Calculated properties

formula  space group  system  functional  remark  result
a shorted capacitor of wurtzite Al0.67Sc0.33N (0001) between Mo(110) electrodes  -  8 cation planes thick, ordered alloy with zigzag chains of the rarer cation, bcc Mo strained to fit the film, abrupt single-domain model, with Ta in place of the metal of the electrode's first plane at its top interface, polarized away from the top interface  TASK on r2SCAN+rVV10 geometries  not checked against measurements  internal electric field along the film normal (positive along the polarization) 4.6 MV/cm
the reaction CoH(PF3)4* + H* → Co(PF3)4* + H2* on Co/Si-terminated CoSi2(110)  -  -  r2SCAN+rVV10//rev-vdW-DF2  the same calculation in rev-vdW-DF2 missed its lab check  E_a relative to separately adsorbed reactants 0.90 eV
alpha-quartz silicon dioxide  P3₂21, no. 154  B_Si-Hf_Si pair, minimum-energy configuration at every charge state  r2SCAN  the supercell may bias an open shell's anisotropy; not checked against measurements  P_min (q = 0), lowest principal value of the elastic dipole tensor P_ij (P > 0 for expansion) -3.8 eV; intermediate eigenvalue of the elastic dipole tensor in charge state 0 (positive for lattice expansion) 2.6 eV; elastic dipole tensor, max. principal value (q = 0, > 0 for expansion) 6.4 eV
interstitial C at the coincidence interface of tetragonal MoSi2(110) with O-terminated α-quartz SiO2(0001)  -  one solute atom per 1.59 nm², matched at 9:7 surface cells, rotated by 19°, SiO2 strained by 4.4% and 4%  r2SCAN  not checked against measurements; an idealized interface, with no sites tried inside the SiO2; the partner has distorted; the conductor would break within itself first; the fracture surfaces are metastable; the bare oxygen-rich face may have a lower form  free-surface segregation energy from an interstitial site in bulk MoSi₂ (negative if bound), solute on the MoSi₂ fracture surface -4.57 eV
O vacancy holding one H in amorphous Sn-Zn oxide (Sn:Zn = 1:2)  -  mean value over the sites  DD-PBE0  a learned potential made the glass; not checked against measurements  minimum barrier for a single hop converting M–H to hydroxyl, q = +1 1.03 eV; E_a,min of a single metal-to-metal H hop, q = +1 1.78 eV
Mg3CdTe4  P-43m  Ga on Cd's site, an ordered alloy  DD-RSH-CAM  this method missed its lab check  maximum stable charge state, q_max 1 e; lowest stable defect charge state -1 e
bare (111)-oriented rhodium surface  -  Si atom (in SiH; bonded to H, and to 3 Rh of the surface) of reacted SiH2 (split into SiH (on Rh) and H (on Rh)), adsorbed at an areal density of 1.01/nm²  RPBE ΔSCF on r2SCAN+rVV10 geometries  not checked against measurements; other products may be lower  XPS chemical shift of Si 2p3/2 vs. Si bonded to 2 H in SiH₂(g) (adsorbate-free surface work function added) -4.23 eV
monoclinic gallia  -  Rh_Ga defect, charge +1, spin 1/2, on the Ga site with 6 O at a mean 2.00 Å, about Cs symmetry, nucleus: O with 2 Ga at 1.86 to 1.98 Å and 1 Rh at 1.97 Å, 1.97 Å from the atom with the most spin, mean of 2 alike  PBEsol on HSE06 geometries  -  isotropic hyperfine parameter a for ¹⁷O -5.06 MHz; electron–nuclear dipolar coupling constant T for ¹⁷O (A∥ = A_iso + 2T) -10.3 MHz; C_Q(¹⁷O) 5.48 MHz; local spin population from Voronoi analysis 0.062 electrons
dissociation of adsorbed CH₃C(CH₂)O into adsorbed CH₃C(CH)O and H on W(110)  -  -  optB88-vdW//rev-vdW-DF2  not checked against measurements  reaction energy relative to isolated adsorbed species, without coadsorbate interactions -0.49 eV
the intermediate in the aqueous cleavage of the Si-O bond of Si(C2H5)(CH3)2-OSiH3 (a cluster model of a silylated oxide or low-k film) by F⁻  -  3 further explicit waters, etchant at 1 mol/L, associative path; at this point: adduct  ωB97M-V/SMD//B3LYP-D4  -  Si-O WBO (bond to leaving group) 0.46; IAO partial charge of the central Si 1.53 e; IAO atomic charge on the departing O atom -1.02 e; Wiberg index of the Si–F bond just formed 0.33
lanthanum(III) oxide  P3̄m1, no. 164  A-type structure, uniaxial tension along [21̄1̄0], all other stress components relaxed  r2SCAN  -  transverse strain along [011̄0] at 1% tensile strain -0.6 %; transverse strain along [011̄0] at 2.5% tensile strain -1.4 %; transverse strain along [011̄0] at 5% tensile strain -2.6 %
reaction MoH2Cp2* → MoH2(cyclo[CCHCHCHCH])(Cp)* + H* on Mo(321) precovered with 10.8 NH per nm²  -  slab area 1.67 × 10⁻¹⁴ cm² per cell  optB88-vdW//rev-vdW-DF2  the same calculation in rev-vdW-DF2 missed its lab check on clean surfaces' barriers; it binds differently on the clean surface  coverage-induced shift of the transition-state energy from its clean-surface value, both relative to the gas phase 4.45 eV
β-Si₃N₄(0001) slab covered with 6.0 F/nm² and 6.0 NH/nm²  -  etch step (*N)2(*NH)SiF + HF(g) → (*N)(*NH)SiF2 + *NH (HF breaking the Si-N back bond (to *N)), simulation box with 1.50 nm² in-plane area  r2SCAN+rVV10  not checked against measurements  pre-reaction adsorption energy (negative = favorable) -0.22 eV
non-crystalline In–Ga–Zn oxide with [In]:[Ga]:[Zn] = 2:1:3  -  O atom (bonded to 1 In and 2 Zn; to 2 In and 2 Zn without the defect; 3.00 Å from the defect) at an O vacancy holding one H (charge +1; as H on metal; the missing O was bonded to 1 Ga and 3 Zn; nearest metals Zn at 1.8 Å, Zn at 2.0 Å, Zn at 2.3 Å, Ga at 2.9 Å and Zn at 3.4 Å)  LAK on r2SCAN geometries  such values missed their lab check; a learned potential made the glass  ¹⁷O quadrupole coupling constant (C_Q) 2.53 MHz
MoP  P-6m2  Bi on Mo's site, rich limits set by the pure elements or spontaneous vacancies, ignoring other compounds  PBEsol on r2SCAN geometries  not checked against measurements  dissolution energy of Bi from bulk Bi (Mo-rich) 5.98 eV; dissolution energy of Bi from bulk Bi (P-rich) 4.46 eV
gas-phase dissociative ionization e⁻ + SnCl(NMe2) → SnCl + NMe2⁺ (rearranged) + 2 e⁻  -  -  CCSD(T)//ωB97X-D3(BJ)  not checked against measurements  thermochemical threshold E_th(0 K) 8.61 eV